First-principles data

We ran PBEsol on CePt (#221) (remark: without LO-TO splitting) and found that its ω_max(Γ) is 101 cm^-1.

When Cs₃Ag₂I (#123) is calculated with PBEsol (remark: without LO-TO splitting), the ω_max(Γ) is 72 cm^-1.

We ran PET-OMAD-S (machine-learned potential) on Na₂TlScCl₆ (#123) (remark: without LO-TO splitting) and found that its ω_max(Γ) is 359 cm^-1.

When hcp lutetium (uniaxially strained by -1.5% along [112̄0]) is calculated with PBEsol (remark: without LO-TO splitting), the ω_max(Γ) is 125 cm^-1.

When Fe₃Ni₂ (#164) is calculated with EAM (force field) (remark: without LO-TO splitting), the ω_max(Γ) is 293 cm^-1.

When LaInAl2O6 (R32) is calculated with PBEsol (remark: without LO-TO splitting), the ω_max(Γ) is 745 cm^-1.

When ordered Sn₂Ge₂H₃Cl₅ (#2) is calculated with rVV10 (remark: without LO-TO splitting), the ω_max(Γ) is 1886 cm^-1.

We ran PBEsol on Ti3Ga3Al2 (Pmmm) (remark: without LO-TO splitting) and found that its ω_max(Γ) is 330 cm^-1.